formula, space group, case, theory, remark, result
gaseous MgCp(iBu), -, -, PBE0-D3(BJ), -, shortest center-to-ligand Mg-C distance 2.098 Å; maximum centre–ligand Mg–C bond distance 2.328 Å; IAO net atomic charge on the central magnesium atom 1.52 e; q(Mg) of the central atom from Bader analysis 1.60 e
atomic Ru adsorbed on Ru(0001) precovered with 5.9 N per nm², -, 1.02 nm² cell, rev-vdW-DF2, -, q_ads (Bader) 0.61 e; ΔWF on adsorption -0.66 eV; top harmonic vibrational frequency of the adsorbed species 238 cm-1
In2O3 in the amorphous phase, -, "In atom (bonded to 6 O at 2.09 to 2.31 Å), quenched sample no. 3, free of defects", r2SCAN with semicore states, "such values missed their lab check, which had only other elements; a learned potential made the glass", quadrupole coupling constant C_Q of ¹¹⁵In 155 MHz
"breaking of the Ge-O bond in a cluster model of SiGe oxide, GeF3-OSiH3, on reaction with HCl in the aqueous phase", -, "3 additional explicit water molecules, 1 M preassociated etchant, associative pathway", ωB97M-V/C-PCM//B3LYP-D4, this method missed its lab check; the change with temperature is unreliable, log10 of the reaction rate per bond in 1/s from the Eyring equation at 80 °C with the preassociated etchant complex at 1 M 4.7
near-interface oxygen vacancy at Al2O3/4H-SiC(0001), -, "Si-face (0001) 4H-SiC/a-Al2O3 interface 1, site 5.9 Å into the Al2O3, bonded to 3 Al", HSE06, one site in one model; includes a wider rearrangement of the stack; not converged with the cell's size; a lower structure may be missing; this method missed its lab check, "E(+2/0) − E_V in terms of the 4H-SiC valence band edge 1.74 eV; ε(+2/0) relative to the conduction band minimum of 4H-SiC, measured downward 1.39 eV; (+2/0) charge transition level above the a-Al2O3 VBM 3.89 eV; E_C − E_t (+2/0, a-Al2O3) 1.54 eV"
"amorphous mixed oxide of indium, gallium and zinc in the atomic proportions 1:1:2", -, "O vacancy (charge +1; the missing O was bonded to 1 In and 2 Zn; nearest metals Zn at 2.0 Å, Zn at 2.3 Å, In at 2.3 Å, Ga at 3.3 Å and Ga at 3.5 Å)", HSE06 on r2SCAN geometries, not checked against measurements; a learned potential made the glass; it may ionize in a larger cell; this form is never the stable one in HSE06, "rms width of the whole ESR spectrum from In, Ga and H hyperfine coupling 268.3 mT; rms EPR linewidth ΔB_rms (whole pattern, In, Ga and H hyperfine structure, top-contributing nucleus left out) 29.6 mT; PR_spin (fraction of cell, ≈160 atoms) 0.068"
gaseous HOI, -, name: hypoiodous acid, ωB97M-V without VV10//ωB97X-D3(BJ), -, μ 1.39 D
extra hydrogen atom in an interstitial position near the boundary between HfO2/SiO2 and the (001) face of Si0.75Ge0.25 strained to match silicon, -, "1.0 Å into the Si0.75Ge0.25 from interface 1, the upper (001) face of Si0.75Ge0.25 against SiO2, bonded to 2 Si at charge +1, bonded to 1 Si at charge -1", HSE06, one site in one model; this method missed its lab check, "isotropic Si-29 hyperfine coupling constant of the atom with the largest spin density, charge state 0 -103.9 MHz"
the gas-phase ligand exchange SiH2Cl2 + AlI3 → SiH2ClI + AlClI2, -, -, transition-state theory with Eckart tunneling on PBE0-D3(BJ)//ωB97X-D3(BJ), not checked against measurements, log10 of the high-pressure-limit rate constant (cm³ molecule⁻¹ s⁻¹) at 100 °C -19.8; log10 of the high-pressure-limit rate constant (cm³ molecule⁻¹ s⁻¹) at 200 °C -18.8; log10 of the high-pressure-limit rate constant (cm³ molecule⁻¹ s⁻¹) at 300 °C -18.1; log10 of the high-pressure-limit rate constant (cm³ molecule⁻¹ s⁻¹) at 400 °C -17.6
Si2N2O, Cmc21, "N on O's site next to interstitial H, charge 0, atom: Si with 4 N at 1.71 to 1.73 Å, 1.7 Å from the defect", PBEsol ΔSCF on r2SCAN geometries, such values missed their lab check; the frozen core may make Si's shifts 10 to 20% too large, change in silicon 2p binding energy from its perfect-crystal value -0.35 eV
amorphous InGaZnO4 surface at a coverage of 6.9 OH per nm², -, "surface Ga atom (bonded to 3 O, and to Cl of the adsorbate; 1.3 Å below the adsorbate-free surface's top heavy atom) beside reacted Si2Cl6 (split into Cl5Si2 (on O) and Cl (on Ga)), adsorbed at a surface density of 0.86 × 10¹⁴ per cm²", HSE06 ΔSCF on r2SCAN+rVV10 geometries, "its lab check passed, but had no case like this; one small patch, and a learned potential made the glass; the surface is metastable, as it has a lower form; its calibration, in a metal, may not carry over; other products may be lower", "Ga 2p3/2 binding energy (referenced to the vacuum level of the adsorbate-free surface, calibrated to one measured line) 1122.60 eV"
cubic yttrium sesquioxide, -, Si_O, r²SCAN, this charge state isn't settled, Si local moment for q = +5 (PAW sphere) 0.00 μB; Si local moment for q = +3 (PAW sphere) 0.02 μB
H absorbed interstitially below the stepped Mo(321) surface, -, "1.8 H/nm², most stable site at depth ≤ 2.15 Å", BEEF-vdW on rescaled rev-vdW-DF2 geometries, the same calculation in rev-vdW-DF2 missed its lab check on pure metals, E_abs(H) vs. ½ H2(g) (exothermic if < 0) 0.74 eV; relative energy vs. surface H 1.38 eV
"HfO2:Ti (Pca2₁, Ti on 25% of cation sites)", -, "unstressed, one Hf24Ti8O64 special quasi-random structure, single-domain, long axis labelled 1, positive 3 along the polarization relative to the fluorite parent phase", LDA, not checked against measurements, C44 87 GPa; C55 88 GPa; C66 134 GPa
HfNi2Si2, No. 139, crystal structure from r2SCAN, PBEsol + Boltzmann transport with a constant relaxation time, the same calculation in r2SCAN missed its lab check on Hall coefficients for a constant mean free path, "ordinary Hall coefficient R_0 at 295 K in a weak field parallel to a (negative for electron-like carriers) 1.31 ×10⁻¹⁰ m³/C; ordinary Hall coefficient R_0 in the low-field limit (T = 295 K, H ∥ c, negative for electrons) 0.315 ×10⁻¹⁰ m³/C; direction-averaged ordinary low-field Hall coefficient R_H at 295 K (negative for electrons) 0.979 ×10⁻¹⁰ m³/C"
amorphous HfO2 with 6.7 OH per nm², -, "reaction Ta(NMe2)5 → Ta(NMe2)4* + NMe2* (with one of the surface's OH pulled off it and onto the Ta, so that the unit has no bond to the surface; Ta(NMe2)5 = pentakis(dimethylamido)tantalum), 1.19 nm² cell, gas at 10 Pa", transition-state theory on HSE06-D3(BJ)//r2SCAN+rVV10, "r2SCAN+rVV10 missed its lab check on sticking probabilities; a lower, reacted state exists; one patch of a glass that a learned potential made; with estimated vibrations", "common logarithm of the forward reaction rate coefficient (per second, from the adsorbed state) at 250 °C 3.4"